Computed values

Q: What does rev-vdW-DF2//r²SCAN+rVV10 give for the etch step (*N)2(*NH)SiH + HF(g) + H2O(g) → (*N)(*NH)SiHF + *NH + H2O(g) (HF breaking the Si-N back bond (to *N), with H2O as the proton's relay) on β-Si<sub>3</sub>N<sub>4</sub> (0001) slab, Si-H coverage 6.0 nm⁻² and NH coverage 6.0 nm⁻² (1.50 nm² cell) (remark: r2SCAN+rVV10 missed its lab check on barriers)?
A: The E<sub>a</sub> (from the adsorbed state) is 0.89 eV, the E(TS) − E(separated reactants) is -0.03 eV and the reverse barrier from the adsorbed products is 0.16 eV.

Task: estimate the rev-vdW-DF2//r²SCAN+rVV10 result for the reaction GaCH3* → Ga* + CH3* (decomposition of an adsorbed fragment; the group's CH3 moves to a surface Ge atom that is bonded to its site) bridging neighbouring atoms of two dimers in one row (Si and Si) on otherwise clean Si0.5Ge0.5(001)-2×1, strained to the lattice of Si (−2.0%) (2.36 nm² cell) (remark: r2SCAN+rVV10 missed its lab check on barriers; one random arrangement of the alloy; the reference surface relaxed to a lower form).
Answer: ΔE‡ 1.00 eV and energy barrier of the reverse step 1.52 eV

Task: estimate the HSE06-D3(BJ)//r²SCAN+rVV10 result for the reaction H* + H* → H2(g) (recombinative desorption) at two neighbouring top atoms (Ga-H and Ga-H) on H-covered Al0.5Ga0.5N(0001) (H on three top atoms in four, 1.02 nm² cell) (remark: r2SCAN+rVV10 missed its lab check on barriers; one random arrangement of the alloy).
Answer: reaction barrier 2.67 eV and reverse barrier from the adsorbed products 0.51 eV

Task: estimate the rev-vdW-DF2//r²SCAN+rVV10 result for the reaction Si(OEt)4 → Si(OEt)3* + OEt* (dissociative adsorption) on bare TiN(100) (1.16 nm² cell) (remark: r2SCAN+rVV10 missed its lab check on barriers; a higher saddle may lie on the way; crowded by its periodic images).
Answer: E<sub>a</sub> from the adsorbed state 1.23 eV, apparent activation energy (TS relative to the separated reactants) -1.05 eV, energy barrier of the reverse step 0.61 eV and energetic span δE, max(E<sub>j</sub> − E<sub>i</sub>) with state j after state i 1.23 eV